Calculated properties

S_Al at the Σ5 (310)[001] STGB in L1₂ Al3Sc (most stable site, solute coverage of 1 atom per 1.06 nm²) was studied in r²SCAN, where its shortest S–Al interatomic distance involving the solute equals 2.29 Å, its shortest S–Sc interatomic distance involving the solute equals 2.58 Å and its atomic volume of the S solute (Voronoi) equals 16.4 Å^3.
S replacing Cu at the (101)[010] STGB in θ-CuAl2 (most stable site, solute coverage of 1 atom per 0.92 nm²) was studied in r²SCAN (remark: a lower structure of the clean boundary exists), where its shortest S–Al interatomic distance involving the solute equals 2.28 Å, its shortest S–Cu interatomic distance involving the solute equals 2.88 Å and its atomic volume of the S solute (Voronoi) equals 16.1 Å^3.